Crystal, Symmetry, Functional, Result
Sr3LaTa3O12, No. 160, r2SCAN, n(O 2p) per atom summed over filled states 5.0; occupied O 2p band centre relative to the VBM -2.07 eV
FrHS2O6F2, No. 15, r2SCAN, n(F 2p) per atom summed over filled states 5.4; occupied F 2p band centre relative to the VBM -4.62 eV
BaEr2S4, Pnma, r2SCAN, n(Ba 5p) per atom summed over filled states 6.0; occupied Ba 5p band centre relative to the VBM -12.00 eV; n(Er 5d) per atom summed over filled states 1.8; n(S 3p) per atom summed over filled states 4.9; occupied S 3p band centre relative to the VBM -1.72 eV
TiNi5Sb, No. 123, r2SCAN, "n(Ti 3d) per atom summed over filled states 2.9; titanium 3d band centre (filled states only, Fermi level at zero) -3.01 eV; n(Ni 3d) per atom summed over filled states 8.9; nickel 3d band centre (filled states only, Fermi level at zero) -2.30 eV; n(Sb 5s) per atom summed over filled states 1.7; antimony 5s band centre (filled states only, Fermi level at zero) -10.44 eV"
MgGaSn2, No. 123, r2SCAN, "n(Ga 4s) per atom summed over filled states 1.5; gallium 4s band centre (filled states only, Fermi level at zero) -5.22 eV; n(Ga 4p) per atom summed over filled states 2.0; gallium 4p band centre (filled states only, Fermi level at zero) -3.95 eV; n(Sn 5s) per atom summed over filled states 1.6; tin 5s band centre (filled states only, Fermi level at zero) -6.80 eV"
Cs2Ba2(CO3)3, No. 199, r2SCAN, n(Cs 5p) per atom summed over filled states 5.9; occupied Cs 5p band centre relative to the VBM -7.21 eV; n(Ba 5p) per atom summed over filled states 5.9; occupied Ba 5p band centre relative to the VBM -10.56 eV; n(C 2p) per atom summed over filled states 1.4; occupied C 2p band centre relative to the VBM -5.59 eV
Sc2CuSe, Cmcm, r2SCAN, "n(Sc 3d) per atom summed over filled states 1.9; scandium 3d band centre (filled states only, Fermi level at zero) -2.21 eV; n(Cu 3d) per atom summed over filled states 9.7; copper 3d band centre (filled states only, Fermi level at zero) -3.33 eV; n(Se 4p) per atom summed over filled states 4.8; selenium 4p band centre (filled states only, Fermi level at zero) -4.85 eV"
HfCrB4, No. 65, r2SCAN, "n(Hf 5d) per atom summed over filled states 2.9; hafnium 5d band centre (filled states only, Fermi level at zero) -4.50 eV; n(Cr 3d) per atom summed over filled states 5.1; chromium 3d band centre (filled states only, Fermi level at zero) -3.00 eV; n(B 2p) per atom summed over filled states 2.5; boron 2p band centre (filled states only, Fermi level at zero) -5.62 eV"
Ni15Zn4Ga, No. 123, r2SCAN, "n(Ga 4p) per atom summed over filled states 2.6; gallium 4p band centre (filled states only, Fermi level at zero) -4.35 eV"
Zr2ON2, Cc, r2SCAN, n(Zr 4d) per atom summed over filled states 1.9; occupied Zr 4d band centre relative to the VBM -3.01 eV; n(O 2p) per atom summed over filled states 4.9; occupied O 2p band centre relative to the VBM -3.65 eV; n(N 2p) per atom summed over filled states 4.2; occupied N 2p band centre relative to the VBM -1.90 eV
MnRhPt6, P4/mmm, r2SCAN, "n(Mn 3d) per atom summed over filled states 5.4; manganese 3d band centre (filled states only, Fermi level at zero) -3.03 eV; n(Rh 4d) per atom summed over filled states 8.2; rhodium 4d band centre (filled states only, Fermi level at zero) -2.71 eV; n(Pt 5d) per atom summed over filled states 9.0; platinum 5d band centre (filled states only, Fermi level at zero) -3.55 eV"
Ba3Sn2VO9, No. 12, r2SCAN+U, n(Ba 5p) per atom summed over filled states 5.9; occupied Ba 5p band centre relative to the VBM -11.24 eV; n(Sn 5s) per atom summed over filled states 0.6; occupied Sn 5s band centre relative to the VBM -7.72 eV; n(Sn 5p) per atom summed over filled states 0.9; occupied Sn 5p band centre relative to the VBM -5.04 eV